First-principles data

compound & space group & case & theory & result \\
\hline
rocksalt PuAs(001) surface & - & 11.5 Å thick layer & PBEsol & surface energy 0.97 J/m2 \\
hexagonal Ti-Ga compound TiGa$_{6}$ & P6$_{3}$/mmc, #194 & substitutional Nb on the Ti site (NbTi), sublattice concentration 1/6 & r²SCAN & substitution energy 0.54 eV \\